V3Co2NiSi3 in P3m1 (+1.6% uniaxial strain along [1-100]) was studied in LDA, where its net spin moment equals 0.00 Bohr magnetons per atom.

Within PET-OMat-S (machine-learned potential), Ga2NP in Cm (+2% uniaxial strain along [100]) is found to have an E(ε) − E(0) of 3.292 meV/atom and an applied uniaxial stress (σ > 0 for tension) of 3.231 GPa.